tetragonal BaHI [P4/nmm] by hybrid DFT (HSE06) → total magnetic moment per atom 0.00 μB/atom
orthorhombic CsDy2Ag3Te5 [Cmcm] by r2SCAN+rVV10 (remark: 4f moments left out) → total magnetic moment per atom 0.00 μB/atom
Sr15CaSn16O48 [I-42m] by hybrid DFT (HSE06) → total magnetic moment per atom 0.00 μB/atom
monoclinic ScNbO4 [C2/c] by hybrid DFT (HSE06) → total magnetic moment per atom 0.00 μB/atom
monoclinic NbTe5 [P21/m] by r2SCAN+D4 (remark: the magnetic order is undecided) → total magnetic moment per atom 0.04 μB/atom
tetragonal Pb4ZrTi3O12 [I4mm] by DFT (r2SCAN) → total magnetic moment per atom 0.00 μB/atom
tetragonal URhGa5 [P4/mmm] by DFT (r2SCAN) → total magnetic moment per atom 0.00 μB/atom
Tm2Cu2Hg [P4/mbm] by DFT (r2SCAN) (remark: 4f moments left out) → total magnetic moment per atom 0.03 μB/atom
MnRh2O4 [Fd-3m] by hybrid DFT (HSE06) → total magnetic moment per atom 0.00 μB/atom
triclinic PbTe8Se7O32 [P1] by r2SCANh → total magnetic moment per atom 0.00 μB/atom
orthorhombic Mg2AsN3 [Cmc21] by DFT (r2SCAN) → total magnetic moment per atom 0.00 μB/atom
brannerite-type CdV2O6 [C2/m] by r2SCAN+rVV10 → total magnetic moment per atom 0.00 μB/atom